Computed values

We ran GGA-PBEsol on the (100) surface of AuBaMg<sub>2</sub>Si in No. 107 (4.5 Å thick film) and found that its surface energy σ is 0.9 J/m².

When the (10-11) surface of Cu6Zn in R-3 (8.5 Å film) is calculated with GGA-PBEsol, the surface energy σ is 2.0 J/m².

When the (001) surface of Br<sub>2</sub>Cr in No. 136 (5.6 Å thick film) is calculated with HISS (remark: doubtful: it includes the strain energy of another functional's geometry), the surface energy σ is 0.5 J/m².

When the (10-11) surface of HfV6Ge6 in P6/mmm (3.9 Å film) is calculated with r2SCAN+SOC (remark: doubtful: it includes the strain energy of another functional's geometry), the surface energy σ is 1.7 J/m².

When the (11-20) surface of Al<sub>4</sub>AsInSb<sub>4</sub> in No. 160 (6.5 Å thick film) is calculated with r²SCAN, the surface energy σ is 0.6 J/m².

When the (010) surface of Ca<sub>3</sub>N<sub>6</sub>YZr<sub>2</sub> in No. 12 (15.1 Å thick film) is calculated with r²SCAN, the surface energy σ is 2.0 J/m².

When the (110) surface of FeRhTaZn in No. 216 (4.2 Å thick film) is calculated with r²SCAN, the surface energy σ is 2.1 J/m².

We ran HSE06 on the (001) surface of marcasite-type N<sub>2</sub>Ru (6.7 Å thick film) and found that its surface energy σ is 1.5 J/m².